Simulation summary

When a Li substitutional on Ga (LiGa) in rhombohedral Sc₂Cu₃Ga (space group R3̄m, rhombohedral) (sublattice concentration 1/4) is calculated with SG4, the substitution energy is 1.60 eV.
When the (112̄0) surface plane of rhombohedral Ba₂PtPdGa₆ (space group R3̄m, rhombohedral) (d_slab = 13.1 Å) is calculated with r2SCAN+SOC (remark: doubtful: it includes the strain energy of another functional's geometry), the γ_surf is 0.81 J m-2.
We ran hybrid DFT (HSE06) on the (112̄0) surface plane of rhombohedral lead sesquioxide (space group R3̄, rhombohedral) (d_slab = 5.8 Å) and found that its ionisation energy is 6.20 eV.
We ran HSEsol on the (100) surface plane of tetragonal NbSn₂ (space group I4/mmm, tetragonal) (d_slab = 3.6 Å) and found that its work function is 4.40 eV.
We ran MS1 on a Lu substitutional on Cr (LuCr) in MoSi2-type Cr₂Al (sublattice concentration 1/18) and found that its substitution energy is 2.56 eV.
When a neutral Rh monovacancy (VRh) in tetragonal LaRhPdGa₂ (space group P4/nmm, tetragonal) (relative to the pure elements, supercell of 30 atoms) is calculated with r2SCAN+D3(BJ), the E_form is 1.86 eV.
When the (110) surface plane of tetragonal Ca₅Mg₄Y (space group P4/mmm, tetragonal) (d_slab = 8.2 Å) is calculated with HSEsol, the calculated E_g is 0.00 eV.
We ran DFT (r2SCAN) on a neutral native K interstitial (Kᵢ) in monoclinic potassium hexafluorozirconate (space group C2/c, monoclinic) (supercell size: 54 atoms) and found that its net spin magnetic moment per cell is 1 μ_B and its largest on-site spin moment is 0.345 μ_B.
We ran hybrid DFT (HSE06) on a Sb substitutional on Si (SbSi) in andalusite (Al₂SiO₅) (sublattice concentration 1/4) and found that its calculated largest energy gap near the Fermi level is 2.462 eV, its calculated energy gap between occupied and unoccupied states is 1.623 eV and its net spin magnetic moment per cell is 1 μ_B. Measurements on undoped Al2SiO5 (andalusite, Pnnm) find a band gap of 9.2 eV (300 K, normal-incidence specular reflectance).
When the (100) surface of LaAg2Zn2 (space group I4/mmm) (6.4 Å film) is calculated with DFT (r2SCAN), the mean NN distance is 2.666 Å, the z_max − z_min of the slab's atomic positions is 4.257 Å and the shortest interatomic distance is 2.416 Å.
When an As substitutional on Te (AsTe) in cubic barium telluride (space group Pm3̄m, cubic) (sublattice concentration 1/16) is calculated with r2SCAN+D3(BJ) (remark: doubtful: the moment doesn't fit the electron count, so bands are partly filled on this k-mesh), the calculated largest energy gap near the Fermi level is 0.952 eV and the calculated energy gap between occupied and unoccupied states is 0.000 eV.
We ran DFT-PBEsol on cubic Mn₄Rh₈Al₃Si (space group Pm3̄m, cubic) and found that its DOS within ~0.4 eV of E_F is 0.457 states/eV per atom, its spin polarisation near the Fermi level is 75.76 %, its largest on-site spin moment is 3.555 μ_B, its magnetocrystalline anisotropy energy (MAE, easy axis positive) is 0.000 meV atom⁻¹, its magnetocrystalline anisotropy constant K (K > 0 for an easy axis) is 0.000 MJ/m³ and its orbital part of the moment on the most strongly magnetic element is 0.024 μ_B.
We ran DFT-PBEsol on the (11-20) surface of Co4PdNi (space group P-6m2) (7.6 Å film) and found that its work function is 4.59 eV.
When hexagonal WRh₃ (space group P6₃/mmc, hexagonal) is calculated with DFT (r2SCAN), the a is 5.465 Å, the c is 4.342 Å, the volumetric mass density is 14.57 g/cc, the mean NN distance is 2.682 Å and the shortest interatomic distance is 2.682 Å. Measurements on it find a = 5.453, c = 4.35 Å (MgCd3 type, ordered by annealing at 1200 C, X-ray diffraction).
We ran WC on L12 Fe3Ni (space group Pm-3m) and found that its DOS within ~0.2 eV of E_F is 1.500 states/eV per atom, its spin polarisation near the Fermi level is 24.30 % and its largest on-site spin moment is 1.789 μ_B.
We ran HISS on a neutral Ba vacancy in BaNpP2O8 (space group C2/c) (48-atom cell) and found that its calculated largest energy gap near the Fermi level is 2.018 eV, its calculated energy gap between occupied and unoccupied states is 2.018 eV, its net spin magnetic moment per cell is 10 μ_B and its largest on-site spin moment is 2.598 μ_B.
We ran PBEsol+DMFT on Ta3Fe8Sn (space group R3m) and found that its maximum PM-phase persistent d-shell moment is 0.872 μ_B, its largest equal-time local magnetic moment of any d shell is 1.958 μ_B and its mass enhancement m*/m is 2.053.
When I substituting for Se (next to 3 Hf) in Hf3TiSe6Te2 (space group P2/m) (1 in 24) is calculated with r2SCAN+D3(BJ), the DOS within ~0.4 eV of E_F is 0.331 states/eV per atom.
When a two-dimensional crystal of monoclinic GeSbTe₃ (space group P2₁/m, monoclinic) (1 layer thick) is calculated with SevenNet-0 (machine-learned potential) (remark: doubtful: it includes the strain energy of another functional's geometry), the E_f is -0.13 eV per atom.
When a Zn substitutional on Hg (ZnHg) in spinel mercury chromite (sublattice concentration 1/4) is calculated with DFT-PBEsol, the DOS within ~0.4 eV of E_F is 0.259 states/eV per atom, the spin polarisation near the Fermi level is 95.53 %, the net spin magnetic moment per cell is 23.97 μ_B and the largest on-site spin moment is 2.841 μ_B.
We ran PET-OMat-S (machine-learned potential) on Nb substituting for Hf (site 1 of 3) in Hf3Ti2Se9Te (space group P3m1) (1 in 9) (remark: doubtful: it includes the strain energy of another functional's geometry) and found that its substitution energy is 1.88 eV.
We ran hybrid DFT (HSE06) on a Pt substitutional on Co (PtCo) in tetragonal RuCoCu₂ (space group P4/mmm, tetragonal) (sublattice concentration 1/9) and found that its DOS within ~0.4 eV of E_F is 0.431 states/eV per atom, its spin polarisation near the Fermi level is -14.45 %, its net spin magnetic moment per cell is 29.81 μ_B and its largest on-site spin moment is 2.216 μ_B.
We ran HSE06@PBE on the (101̄0) surface plane of hexagonal YAuO₂ (space group P6₃/mmc, hexagonal) (d_slab = 12.2 Å) and found that its CBM depth below vacuum is 2.56 eV.
We ran DFT-PBEsol on the (101) surface plane of tetragonal V₅MoMn₄ (space group P4/mmm, tetragonal) (d_slab = 11.3 Å) and found that its work function is 4.12 eV.
We ran DFT (r2SCAN) on monoclinic Cu₂ZnSnSeTe₃ (space group Cm, monoclinic) and found that its a is 8.490 Å, its b is 8.530 Å and its c is 7.351 Å.
We ran DFT (r2SCAN) on the (100) surface plane of monoclinic Ca₂Pd₃Sb₂ (space group C2/m, monoclinic) (d_slab = 9.9 Å) and found that its work function is 3.66 eV.
We ran SCAN+rVV10 on a Rb substitutional on Sr (RbSr) (8-fold site) in beta-strontium orthosilicate (space group P2₁/c, monoclinic) (sublattice concentration 1/8) and found that its calculated largest energy gap near the Fermi level is 4.993 eV and its calculated energy gap between occupied and unoccupied states is 0.000 eV.
When the (112̄0) surface plane of rhombohedral strontium digermanide (space group R3̄m, rhombohedral) (d_slab = 4.1 Å) is calculated with DFT (r2SCAN), the mean NN distance is 2.625 Å, the z_max − z_min of the slab's atomic positions is 2.252 Å and the shortest interatomic distance is 2.354 Å.
When a neutral In monovacancy (VIn) in hexagonal SrCaPd₄In₂ (space group P6̄m2, hexagonal) (relative to the pure elements, supercell of 32 atoms) is calculated with PET-OMat-S (machine-learned potential), the E_form is 2.21 eV.
We ran DFT (r2SCAN) on cubic HfZrIr₄ (space group F4̄3m, cubic) and found that its E_f is -0.73 eV per atom.
When the (101) surface plane of tetragonal Mg₂TaPt₃ (space group P4/mmm, tetragonal) (d_slab = 11.1 Å) is calculated with DFT-PBEsol, the work function is 4.31 eV.
We ran mBEEF on a Fe substitutional on Ga (FeGa) (site 5 of 5) in monoclinic ScGa₅Al₂N₈ (space group Cm, monoclinic) (sublattice concentration 1/10) and found that its net spin magnetic moment per cell is 5 μ_B and its largest on-site spin moment is 3.935 μ_B.